Computed values

| formula | symmetry | theory | remark | E_f [eV atom⁻¹] |
|---|---|---|---|---|
| TiSTe | P-6m2 | SevenNet-0 (machine-learned potential) | doubtful: it includes the strain energy of another functional's geometry | -0.95 |
| TiZnF6 | Fm-3m | MS2 | doubtful: it includes the strain energy of another functional's geometry | -2.90 |
| Ag4NaBr5 | I4/mmm | PET-OMat-S (machine-learned potential) | - | -0.68 |
| Al2AuNaSe4 | I-4 | DFT-PBEsol | - | -0.70 |
| InZn2LiO4 | I-42m | DFT (LDA) | doubtful: it includes the strain energy of another functional's geometry | -1.79 |
| MnKSe2 | I-4m2 | DFT-PBEsol | - | -0.62 |
| BiCuLa2S5 | Ima2 | DFT-HSE06 | - | -1.49 |
| Au3Rb2CsBr6 | C2/m | DFT-r2SCAN | - | -1.13 |
| Al2ZnNiCa | I4mm | DFT-HSE06 | - | -0.35 |
| L10 PdNi | - | MACE-MPA-0 (machine-learned potential) | - | 0.07 |
| BiY2SbSe6 | Pm | DFT-r2SCAN | - | -1.23 |
| V5Ni | Cmmm | SevenNet-l3i5 (machine-learned potential) | - | -0.05 |
| Ni2PtY3 | P4/mmm | DFT-r2SCAN | - | -0.65 |
| ordered Ga0.625In0.375As | P3m1 | DFT-r2SCAN | - | -0.39 |
| In2SrP2 | P6_3/mmc | PET-OMat-S (machine-learned potential) | - | -0.62 |
| ZnAlGaSe3Te | P1 | rSCAN | doubtful: it includes the strain energy of another functional's geometry | -0.78 |
| AuFe4Ti | F-43m | DFT-PBEsol | doubtful | -0.17 |
| ordered ZnGePSb0.5As0.5 | P1 | DFT-HSE06 | - | -0.19 |
| ZrHfCS | R3m | RPA@r2SCAN | doubtful: it includes the strain energy of another functional's geometry | -1.54 |
| Eu2Bi3 | Immm | DFT-HSE06 | - | -0.80 |
| In3BP2As2 | Amm2 | DFT-r2SCAN | - | -0.07 |
| Al3In3PAs5 | P3m1 | DFT-r2SCAN | - | -0.49 |
| ZnSn2PbSe4 | Cm | DFT (LDA) | - | -0.45 |
| GaZnNi | P4_2/mmc | SCAN | - | -0.30 |